Calculations on amorphous Sb46Ge6Se48 with r²SCAN with HSE06's shift (remark: a learned potential made the glass; this method failed a lab check: Tauc gap, between like materials) yield a calculated Tauc gap of 0.918 eV. Calculations on melt-quenched amorphous Hf–Ba–Al–O (17.4 at.% Hf, 11.2 at.% Ba, 10.1 at.% Al and 61.2 at.% O) with r²SCAN+rVV10 (remark: a learned potential made the glass) yield a density of 6.520 g/cm³, a Young's modulus of 84.7 GPa, a mean number of nearest neighbours around a cation of 5.89, a mean bond length ⟨d⟩ of 2.280 angstrom and a formation energy per atom (E_form) of -3.48 eV atom⁻¹. Calculations on melt-quenched amorphous In–Si–Sn–Zn–O (19.7 at.% In, 9.8 at.% Si, 4.5 at.% Sn, 3.8 at.% Zn and 62.1 at.% O) with r²SCAN+rVV10 (remark: a learned potential made the glass) yield a density of 5.563 g/cm³, a Young's modulus of 99.9 GPa, a mean number of nearest neighbours around a cation of 5.10, a mean bond length ⟨d⟩ of 2.024 angstrom and a formation energy per atom (E_form) of -2.10 eV atom⁻¹. Calculations on melt-quenched amorphous SiC:H (5 at.% Si, 65 at.% C and 30 at.% H, mass density 2.568 g cm⁻³) with r²SCAN+rVV10 (remark: a learned potential made the glass) yield a Young's modulus of 337 GPa, a mean coordination number (MCN) of 3.66, a mean bond length ⟨d⟩ of 1.566 angstrom, a formation energy per atom (E_form) of 0.332 eV atom⁻¹ and a pressure of 19 GPa. With r²SCAN, we obtain for a-CoAlWZr (atomic ratio Co:Al:W:Zr = 56:19:14:11) (remark: a learned potential made the glass) a density of 9.234 g/cm³, a mean coordination number (MCN) of 12.4, a mean bond length ⟨d⟩ of 2.664 angstrom and a formation energy per atom (E_form) of -0.0319 eV atom⁻¹. Calculations on melt-quenched amorphous B–Mg–Si–O (28.2 at.% B, 8.6 at.% Mg, 4.1 at.% Si and 59.1 at.% O) with r²SCAN with HSE06's shift (remark: a learned potential made the glass) yield a calculated Tauc gap of 7.13 eV and a n(633 nm) of 1.534. Calculations on melt-quenched amorphous Si–Ca–O (28.1 at.% Si, 7.9 at.% Ca and 64 at.% O) with r²SCAN with HSE06's shift (remark: a learned potential made the glass) yield a calculated Tauc gap of 6.90 eV and a n(633 nm) of 1.542. With HSE, we obtain for amorphous Ge28Sb17Te55 (remark: a learned potential made the glass) a calculated band gap (tail states excluded) of 1.20 eV.